wet-etch step in which H2O2 cleaves the Sc-N bond of ScCl2(H2O)-NHSc(OH)2(H2O), a cluster representing ScN, in water without breaking its own O-O bond, 3 extra explicit H2O, [etchant] = 1 M, incoming ligand coordinates to the metal first; ωB97M-V/C-PCM//B3LYP-D4 (remark: this method missed its lab check; includes the metal's uptake of water; the metal may hold too few waters; forms with a further bridge, which can be much lower, were left out); G(reactant complex) − G(separated reactants) at 25 °C: -107.0 kJ/mol; Gibbs energy of activation Δ‡G for TS1 measured from the isolated reactants (formation of the Sc-O bond, 25 °C): -104.8 kJ/mol; Gibbs free energy of the first intermediate (bond intact, new non-water ligand on the metal) relative to the separated reactants at 25 °C: -136.7 kJ/mol; ΔG(IM2) relative to isolated reactants (bond unbroken, new metal-bound group other than H₂O, T = 25 °C): -141.4 kJ/mol; Gibbs free energy change from the separated reactants to the product complex at 25 °C: -206.9 kJ/mol
cleavage of Si2H6* into SiH3SiH2* + H* on a CoSi2(111) slab terminated by Si and pre-covered by 1.8 PF3 per nm², slab area 1.12 × 10⁻¹⁴ cm² per cell; harmonic transition-state theory on rev-vdW-DF2 (remark: this method missed its lab check on clean surfaces' barriers; the barrier may be far too high, as the top wasn't joined to the reactant; no saddle, as the path falls straight to the products); log10 of the rate constant of the forward reaction in s⁻¹ at 200 °C: 8.5; log10 of the rate constant of the forward reaction in s⁻¹ at 300 °C: 9.1; log10 of the rate constant of the forward reaction in s⁻¹ at 400 °C: 9.5
amorphous indium gallium oxide with an atomic In:Ga ratio of 3:1, O atom (bonded to 2 In and 1 Ga; 3.64 Å from the defect) at an O vacancy (charge +2; the missing O was bonded to 2 In and 1 Ga; nearest metals Ga at 2.1 Å, In at 2.5 Å, In at 2.7 Å, In at 3.1 Å and In at 3.2 Å); LAK on r²SCAN geometries (remark: such values missed their lab check; a learned potential made the glass); ¹⁷O NMR quadrupolar coupling parameter C_Q: 5.57 MHz
clean (-111) face of ZrO2 in the monoclinic phase, C atom (bonded to 3 H and C; one of 2 alike) of intact adsorbed ZnEt2, surface coverage 0.75 nm⁻²; r²SCAN on r²SCAN+rVV10 geometries; initial-state Bader charge of C (no core hole): -0.01 e; atoms-in-molecules (AIM) charge on C with the core vacancy present and its charge counted: -1.07 e; change in adsorbate Bader electron population from the ground state to the core-hole state (overestimates electron transfer): 0.14
anatase O2Ti, aluminum-on-titanium substitution next to an yttrium-on-titanium substitution, charge -1, spin 1/2, about Cs symmetry, nucleus: O with 1 Al at 1.89 Å and 2 Ti at 1.89 to 1.99 Å, 2.64 Å from the atom with the most spin, mean of 2 alike; hybrid DFT (HSE06) (remark: this charge is never the stable one); p-orbital spin population in the atom's PAW sphere: 0.028 electrons
the aqueous cleavage of the Si-O bond of Si(OSiH3)(OH)2-OSiH3 (a cluster model of SiO2) by H3PO4, 2 further explicit waters, etchant at 1 mol/L, associative path; r²SCAN-D4/SMD//B3LYP-D4 (remark: this method missed its lab check; in ωB97M-V/SMD it lies below a neighboring minimum, so is no barrier from that side); free energy at 25 °C of the third activated complex (cleavage of the Si-O bond) with the separated reactants taken as zero: 59.0 kJ/mol
gaseous Mo(CO)4(PH3), name: tetracarbonyl(phosphine)molybdenum; binary-encounter-Bethe (BEB) theory on G0W0 levels//ωB97X-D3(BJ) (remark: not checked against measurements); maximum total ionisation cross section by electron impact: 23.7 Å²; electron energy at the peak of the ionisation cross section: 78 eV
reaction Ru(CH3C(CH)CHC(CH2)CH3)* → Ru* + CH3C(CH)CHC(CH2)CH3* on Ru(10-15) precovered with 13.3 O per nm², slab area 1.35 × 10⁻¹⁴ cm² per cell; r²SCAN+rVV10//rev-vdW-DF2 (remark: this method puts whole depositions too far uphill; the layer rearranges into a higher form than its reference, and a lower one may exist; the search may have missed a lower arrangement of the layer); reaction energy at infinite separation of the adsorbed species: 0.47 eV
post-reaction complex of the gas-phase protolysis ReF6 + CH3CH(CH3)OH → Re(CH3CH(CH3)O)F5 + HF, spin-1/2 state; ωB97X-D3(BJ); d(H–F) for the bond formed by the reaction: 0.94 Å; hydrogen-fluorine bond order from Mayer analysis for the bond that the reaction forms: 0.92
a-HfO2, initially bare, with O swapped for 2 Cl at 0.8 nm⁻², recoil ejection of HfCl from the surface, single trajectory, E_recoil = 20.46 eV, HfCl with its bridging ligands kicked collectively along the outward normal, 5 Hf–O + 1 Cl–Hf bonds to the surface, Hf depth 1.50 Å below the top atom, cell area 1.19 nm², 0 K, leaving fragment = kicked atoms + ligands still attached − any lost; r²SCAN molecular dynamics (remark: a learned potential made the glass); M_frag (atomic spheres) at 110.76 fs: 0.00 μB; M_frag (atomic spheres) at 137.45 fs: 0.00 μB; M_frag (atomic spheres) at 163.75 fs: 0.00 μB; M_frag (atomic spheres) at 194.62 fs: 0.00 μB; M_frag (atomic spheres) at 231.51 fs: 0.00 μB; M_frag (atomic spheres) at 273.51 fs: 0.00 μB
InF3(01-12), ligand transfer F* + HBr → Br* + HF, which hands Br to a top In atom (originally bonded to 6 F), periodic surface cell, 1.17 nm² in area; ωB97M-V//r²SCAN+rVV10 (remark: not checked against measurements); adsorption energy before reaction (negative if bound): -0.36 eV; reaction energy at infinite separation of both reactants and products: -0.51 eV; reaction energy from the separated reactants to the adsorbed products, before desorption: -1.04 eV; E_des of the gaseous product: 0.53 eV
rhombohedral BaO3Ti, lead-on-titanium substitution; hybrid DFT (HSE06) (remark: spin-orbit coupling matters here, and is left out; the host's gap is unsure); transition level ε(0/2−) measured from the VBM: 2.86 eV; transition level ε(0/2−) measured down from the CBM: 1.30 eV